Task: estimate the LAK ΔSCF on r2SCAN geometries result for an In atom (with a share of the trapped electrons; neighbours O at 2.14, 2.15, 2.29 and 2.31 Å; nearest metal In at 2.80 Å; 5.02 Å from the defect) at interstitial H (charge -1; as a hydroxyl; nearest metals Ga at 2.4 Å, In at 2.6 Å, Zn at 2.9 Å, Ga at 3.1 Å and Ga at 3.3 Å) in amorphous mixed oxide of indium, gallium and zinc in the atomic proportions 1:1:2 (remark: not checked against measurements; a learned potential made the glass; metals trap two of the electrons, and in HSE06 such forms are almost never as stable as charge +1; includes a lasting rearrangement of the glass; without the cell's charged background, about 0.2 eV higher per unit of positive charge).
Answer: core-level In 3d binding-energy shift (relative to its element's mean in the defect-free film) -0.37 eV